DFT results

crystal  space group  system  method  remark  result
AlGa2InSb4  I-4  -  GGA-PBEsol  doubtful: the gap is so narrow that the bands may be inverted  m_e* 0.02 m_0
PdPtCuTa  I-4m2  -  r²SCAN+SOC  -  formation energy -0.39 eV per atom
Cs4H4SeS3  Cm  -  GGA-PBEsol  doubtful  hole conductivity effective mass (directional harmonic mean) 1.062 m_0
ScInGeAl  P-1  -  HISS  -  N(E) within ~0.4 eV of E_F 0.309 states/eV per atom
AgSnGaF6  P312  -1% biaxial strain in the (11-20) plane  HSE06+BSE  -  E_b (lowest direct exciton) 1.661 eV
Sn2ZrSSe5  P3m1  -  rVV10  -  calculated minimum vertical band gap 0.725 eV
RuRh3  Pmmm  -  rSCAN  -  N(E) within ~0.2 eV of E_F 1.089 states/eV per atom; mean Fermi speed 4.731 10⁵ m/s
PbSrS2  R-3m  -  vdW-DF2  -  V/N 29.3 A^3/atom
Pt2ZrS3Se3  P3m1  -  vdW-DF  -  formation energy -0.80 eV per atom
PbSnSSe  R3m  at 1.5 GPa  CAM-B3LYP  -  calculated VBM–CBM gap 2.89 eV
KNaCdS2  I-4m2  -  RPA@r²SCAN  -  formation energy -1.14 eV per atom
AgSbO2  Pnma  -  GGA-PBEsol  doubtful  static dielectric constant 25.7
ZnK2Cs2P2  R-3m  -  SevenNet-0 (machine-learned potential)  -  shear modulus (VRH average) 4.99 GPa; modulus of elasticity (Hill average) 13.22 GPa; elastic stiffness coefficient c11 17.68 GPa; elastic stiffness coefficient c12 9.69 GPa; elastic stiffness coefficient c13 6.78 GPa; elastic stiffness coefficient c33 34.58 GPa
Ga5PAs2Sb2  R3m  -  r²SCAN  -  softest optical mode frequency at q = 0 (negative if unstable) 38.08 1/cm; lattice thermal conductivity at room temperature, averaged over x, y and z 19.71 W/m-K; lattice thermal conductivity perpendicular to the c axis at room temperature 22.64 W/m-K; κ_l,avg (300 K, no isotope scattering) 20.16 W/m-K
WTaSi2C4  P3m1  -  GGA-PBEsol  -  softest optical mode frequency at q = 0 (negative if unstable) 58.91 1/cm
Cr5W3  P4/mmm  constrained to the V3Cr5 lattice  GGA-PBEsol  -  N(E) within ~0.2 eV of E_F 0.579 states/eV per atom